- Mn0.25Ni0.75O (Fm-3m), random alloy: r2SCAN+U mixing enthalpy 10.4 meV/atom, regular solution parameter Ω 0.111 eV per shared site, net magnetic spin moment μ_spin 0.00 μB per atom
- Ir0.25Sn0.75O2 (P42/mnm), random alloy: r2SCAN meta-GGA mixing enthalpy 42.5 meV/atom, regular solution parameter Ω 0.680 eV per shared site, net magnetic spin moment μ_spin 0.08 μB per atom, excess volume relative to Vegard's law 0.5 %
- SrRu1.5Sb0.5O6 (P-31m), random alloy: r2SCAN meta-GGA mixing enthalpy 7.2 meV/atom, regular solution parameter Ω 0.173 eV per shared site, net magnetic spin moment μ_spin 0.00 μB per atom, excess volume relative to Vegard's law 0.2 %
- Fe1.5V0.5O3 (R-3c), random alloy: r2SCAN+U mixing enthalpy 2.3 meV/atom, regular solution parameter Ω 0.031 eV per shared site, net magnetic spin moment μ_spin 0.00 μB per atom
- Mn0.75Cd0.25Se (P63mc), random alloy: r2SCAN+rVV10 mixing enthalpy 3.8 meV/atom, regular solution parameter Ω 0.041 eV per shared site, net magnetic spin moment μ_spin 0.00 μB per atom